{"formula": "amorphous Ga-Zn oxide (Ga:Zn = 1:5)", "case": "Zn atom (bonded to 4 O; 3.89 Å from the defect) at an O vacancy holding two H (charge 0; as two H on metals; the missing O was bonded to 2 Ga and 1 Zn; nearest metals Ga at 1.8 Å, Zn at 2.0 Å, Ga at 2.8 Å, Zn at 3.2 Å and Zn at 3.3 Å)", "xc": "r2SCAN", "remark": "not checked against measurements; a learned potential made the glass; includes a lasting rearrangement of the glass; with the core hole its sign may differ", "initial-state Zn 1s core-level binding energy shift relative to the Zn average in the defect-free film [eV]": 0.15, "initial-state zinc 1s core-electron binding energy minus that of the same atom without the defect [eV]": -0.08}
{"formula": "reaction Ti(CH3)Cp2* → Ti(CH3)(Cp)* + (Cp)* on N/Ti-terminated TiN(100)", "xc": "r²SCAN+rVV10//rev-vdW-DF2", "remark": "the same calculation in rev-vdW-DF2 missed its lab check", "ETS − EIS, with the adsorbed reactant as initial state [eV]": 0.06}
{"formula": "SiO2 on 4H-SiC(0001) and (000-1)", "case": "Si atom (bonded to 3 C at 1.85 to 1.88 Å and 1 P at 2.18 Å; bonded to the added P; 1.4 Å into the 4H-SiC from the interface at the C face (000-1) of 4H-SiC) at a C dangling bond (backed by three Si) with P in place of the C (charge 0; 0.3 Å into the 4H-SiC from the interface at the C face (000-1) of 4H-SiC) in a stack", "xc": "HSE06 ΔSCF", "remark": "atoms' shifts narrowly missed their lab check; one small model of the interface; the frozen core made Si's shifts 12% too large in test molecules", "defect-induced shift in the Si 2p binding energy of the same atom [eV]": -0.11}
{"formula": "amorphous In-Ga mixed oxide with a molar In-to-Ga ratio of 1:5", "case": "O atom (bonded to 3 Ga; 3.25 Å from the defect) at an O vacancy (charge 0; the missing O was bonded to 1 In and 2 Ga; nearest metals Ga at 1.4 Å, In at 2.0 Å, Ga at 2.7 Å, Ga at 2.9 Å and Ga at 3.3 Å)", "xc": "HSE06 on r²SCAN geometries", "remark": "such values missed their lab check; a learned potential made the glass", "¹⁷O quadrupolar coupling constant C_Q [MHz]": 6.17}
{"formula": "MoF5/Mo3Si(110) (Si-terminated, Si precoverage 17.7 nm⁻²)", "case": "1.35 nm² surface supercell", "xc": "RPBE//rev-vdW-DF2", "remark": "the same calculation in rev-vdW-DF2 missed its lab check on clean surfaces; the surface itself rearranges; an adsorbed state may be short-lived; the search may have missed a lower arrangement of the layer", "ΔΔE_ads vs. clean surface (positive = weaker binding) [eV]": 0.80}
{"formula": "diffusion of the interstitial N in bulk Al3Sc", "xc": "PBEsol", "remark": "the same calculation in r2SCAN missed its lab check", "migration barrier Em [eV]": 1.10}
{"formula": "amorphous 1:2:1 indium-gallium-zinc oxide", "case": "O atom (bonded to 1 In and 3 Ga; 3.25 Å from the defect) at an O vacancy with one H 3.5 Å away (charge -1; as H on metal; the missing O was bonded to 1 In and 2 Ga; the metals nearest to the vacant site are In at 1.5 Å, Ga at 1.7 Å, In at 2.6 Å, Ga at 2.9 Å and Ga at 3.2 Å)", "xc": "LAK on r²SCAN geometries", "remark": "such values missed their lab check; a learned potential made the glass; metals trap two of the electrons, and in HSE06 such forms are almost never as stable as charge +1", "¹⁷O quadrupolar coupling constant C_Q [MHz]": 2.87}
{"formula": "amorphous 10:1:1 indium-gallium-zinc oxide", "case": "20 O atoms (those within 4 Å of the defect) at an O vacancy with one H 3.3 Å away (charge -1; as H on metal; the missing O was bonded to 2 Ga and 1 Zn; the metals nearest to the vacant site are Ga at 1.6 Å, In at 2.0 Å, Ga at 2.2 Å, Zn at 3.3 Å and In at 3.7 Å)", "xc": "r2SCAN", "remark": "not checked against measurements; a learned potential made the glass; it may ionize in a larger cell; metals trap two of the electrons, and in HSE06 such forms are almost never as stable as charge +1; includes a lasting rearrangement of the glass; without the cell's charged background, about 0.2 eV higher per unit of positive charge", "mean initial-state ΔEB(O 1s) relative to the same atoms with no defect [eV]": -0.04}
{"formula": "otherwise clean Si(001)-2×1", "case": "band of the bend of CH bonded to three Si (2 modes per cell) at the reacting site before the step Cl* + H* → HCl(g) (at the two atoms of one dimer (Si-Cl and C-H)), 2.4 nm² cell", "xc": "PBEsol", "harmonic vibrational frequency (intensity-weighted average) [cm⁻¹]": 912}
{"formula": "SiH3Cl adsorbed on Ru/Si-terminated CsCl-type RuSi(110) precovered with 2.1 tmm per nm²", "case": "0.97 nm² cell, tmm: trimethylenemethane", "xc": "optB88-vdW//rev-vdW-DF2", "remark": "the same calculation in rev-vdW-DF2 missed its lab check on clean surfaces; it may split as it lands", "energy of adsorption (negative = exothermic) [eV]": -1.59}
{"formula": "HfO2(-111) (monoclinic, clean surface)", "case": "surface Hf atom (bonded to 6 O, and to Co of the adsorbate; 1.1 Å below the adsorbate-free surface's top heavy atom) beside intact adsorbed CoCp(CO)2, θ = 0.76 nm⁻²", "xc": "r²SCAN on r²SCAN+rVV10 geometries", "Bader effective charge of hafnium in the ground state [e]": 2.61}
{"formula": "adsorbed Ru monomer on the p(2×2) buckled-dimer phase of clean Ge(100)", "case": "with any surface reaction taken into account", "xc": "HSE06+D3(BJ)//r²SCAN+rVV10", "remark": "the same calculation in r2SCAN+rVV10 missed its lab check; an atom lies within the surface; it reacts with the surface, and a lower structure may well be missing", "energy required to remove the adatom from the surface to vacuum as a free atom [eV]": 5.55}